Crystal & Symmetry & Method & Result \\
\hline
Au₆In₂Sn & #12 & PBEsol & frequency of the lowest Γ-point optical mode (negative values denote imaginary frequencies) 14.88 cm^-1 \\
CoPd₃Ni₄ & #139 & EAM (force field) & frequency of the lowest Γ-point optical mode (negative values denote imaginary frequencies) 104.5 cm^-1 \\
Ba₂AgSi & #160 & MACE-MPA-0 (machine-learned potential) & frequency of the lowest Γ-point optical mode (negative values denote imaginary frequencies) 60.94 cm^-1 \\
Zr₆C₂N & #136 & PET-OMAD-S (machine-learned potential) & frequency of the lowest Γ-point optical mode (negative values denote imaginary frequencies) 36.49 cm^-1 \\
Cd₄ZnSTe₄ & #44 & Stillinger-Weber (force field) & frequency of the lowest Γ-point optical mode (negative values denote imaginary frequencies) 41.34 cm^-1 \\
CaNi4Sb2 & I4/mcm & PBEsol & frequency of the lowest Γ-point optical mode (negative values denote imaginary frequencies) 85.74 cm^-1 \\
LaZn₂In & #51 & PBEsol & frequency of the lowest Γ-point optical mode (negative values denote imaginary frequencies) 32.22 cm^-1 \\
Ba₂Cu₂O₃ & #12 & SG4 & frequency of the lowest Γ-point optical mode (negative values denote imaginary frequencies) 50.74 cm^-1; average ε_∞ 4.666; zero-frequency electronic refractive index (directional average) 2.160 \\
Y₂NO & #166 & PBEsol & frequency of the lowest Γ-point optical mode (negative values denote imaginary frequencies) 159.2 cm^-1 \\
CaTiIr₂Ge & #119 & PBEsol & frequency of the lowest Γ-point optical mode (negative values denote imaginary frequencies) 114.7 cm^-1 \\
Ca₂In₂S₅ & #164 & rVV10 & frequency of the lowest Γ-point optical mode (negative values denote imaginary frequencies) 29.91 cm^-1 \\
BaInP & #129 & PET-OMAD-S (machine-learned potential) & frequency of the lowest Γ-point optical mode (negative values denote imaginary frequencies) 28.06 cm^-1 \\